First-principles data

- Cu2ZnI2Cl4 (space group No. 3): r²SCAN+rVV10 with independent particles and HSE06's gap, where absorption reaches 1 per μm optical absorption edge taken at α = 1 μm⁻¹ 0.58 eV
- ordered ScMg1.5Cd1.5 (space group No. 115): DFT-PBEsol ρ(300 K) 13 μΩ cm